Simulation summary

HSE06 on r2SCAN+rVV10 geometries gives polar orthorhombic (Pca21) HfO₂ with Sc on 6.25% of the cation sites and compensating vacancies on 1.56% of the O sites ((111) layer under equibiaxial strain of -3%, one Hf₃₀Sc₂O₆₃ special quasi-random cell, domain-wall-free switching with interchange of spacer and polar sublayers) a calculated energy band gap (at the transition state) of 5.38 eV.
HSE06 on r2SCAN+rVV10 geometries gives the SnSe₂/Al₂Se₃ heterobilayer with polar α-In₂Se₃-type Al₂Se₃ (cells: 1×1 on 1×1, strained to fit: polar layer, polar-layer dipole: away from SnSe₂, contact side: sixfold (CN = 6)) (remark: not checked against measurements) a calculated energy band gap of 1.48 eV.
HSE06 on r2SCAN+rVV10 geometries predicts that wurtzite Zn₀.₆₇Mg₀.₃₃O containing 4.17 at.% calcium relative to total cations (stress-free, one Zn₃₀Mg₁₆Ca₂O₄₈ SQS, homogeneous ferroelectric reversal along the path through the layered-hexagonal nonpolar reference) has a calculated energy band gap (at the transition state) of 3.42 eV.
HSE06 on r2SCAN+rVV10 geometries gives HfO₂:Sn (Pca2₁, Sn on 6.25% of cation sites) ((111) layer under equibiaxial strain of 0%, one Hf₃₀Sn₂O₆₄ special quasi-random cell, domain-wall-free switching with interchange of spacer and polar sublayers) a calculated energy band gap (at the transition state) of 6.07 eV.